Calculated properties

- V3MnGa2C2 (P3m1), Cr-on-Mn substitution (Cr_Mn), 1/4 substitution: DFT-r2SCAN lattice parameter along the a axis 2.926 angstrom, c-axis length 12.72 angstrom, ⟨d_NN⟩ (dopant site, 3-fold coordination) 1.985 angstrom, change in average atomic volume 0.527 %
- Au2Ag2Sn (C2/c): DFT-PBEsol formation energy per atom -0.1 eV per atom
- In2Au2Sn (P-3m1), (10-11) surface, d_slab = 10.1 Å: DFT-HSE06 E_vac − E_F 4.3 eV
- TaWO4, thin film exposing the (100) face, ~8 Å thick ({001} of the parent tetragonal lattice): DFT-HSE06 (remark: doubtful: this k-mesh is coarse for a metal) E_vac − E_F 2.9 eV
- Ca2BiI (R-3m), S substituting for I, 1 in 7: DFT-HSE06 calculated largest spacing between adjacent energy levels near the Fermi level 1.277 eV, calculated occupied-unoccupied gap 0.000 eV
- Hg5S2Se2Te (I-4m2), (100) surface, d_slab = 6.5 Å: DFT-HSE06 ionization energy 5.6 eV
- Pd2Te2SeS (P3m1), 2D slab, 2 monolayers: rVV10 cleavage energy E_cl 1.0 J/m^2
- Bi2In3SbTe9 (Cm), sheet, 1 layer: rVV10 cleavage energy E_cl 0.4 J/m^2
- BaPdP (I41md): HSE12 calculated bandgap 0.0 eV
- ZrTiPt2Si2 (Pmc21), (010) surface, d_slab = 22.3 Å: DFT-PBEsol E_vac − E_F 3.9 eV
- Co2Pt (I4/mmm), neutral Pt-on-Co antisite (Pt_Co), 27-atom simulation cell, Pt-rich chemical potentials: DFT-PBEsol E_f -0.1 eV
- Au3InSb2 (I4/mmm), (110) surface, d_slab = 5.6 Å: MACE-MPA-0 (machine-learned potential) E_surf 0.4 J/m^2
- TiNi4 (I4/m), (110) surface, 15.9 Å film: DFT-HSE06 DOS near E_F (about ±0.2 eV) 0.647 states/eV per atom
- Cu8Sb (I4/mmm), neutral H interstitial defect (H_i), 27-atom simulation cell, Cu-rich chemical potentials: mBEEF (remark: doubtful: it includes the strain energy of another functional's geometry) E_f 0.6 eV
- In3AlN2P2 (Amm2), neutral P vacancy defect (Vac_P), 32-atom host supercell: DFT (LDA) (remark: doubtful) net spin magnetic moment per cell 0.000 Bohr magnetons, largest atomic spin magnetic moment 0.000 Bohr magnetons
- Ti2TaNbAl12 (P4/mmm): DFT-HSE06 DOS near E_F (about ±0.4 eV) 0.236 states/eV per atom, Hill shear modulus 107.3 GPa, Young's modulus (Voigt–Reuss–Hill average) 250.8 GPa, elastic constant C11 238.2 GPa, elastic constant C12 100.6 GPa, elastic constant C13 48.19 GPa